Computed values

Q: What does GGA-PBEsol give for the band of the Si-O stretch of OH bonded to Si (mixed with the bend of OH bonded to Si; motion of the slab's own bonds; the lower in wavenumber of 2 such; one mode per cell) at the reacting site after the step O-SiMe3* + SiH2Cl2 → O-SiH2Cl* + SiMe3Cl (earlier: SiMe3(NMe2) binds at O-H and loses NMe2 as HNMe2) on α-cristobalite SiO2(101) with a single-silanol density of 4.9 nm⁻² (A_cell = 1.6 nm²) (remark: the product may have lower forms)?
A: The average length of the stretching bonds is 1.637 angstrom.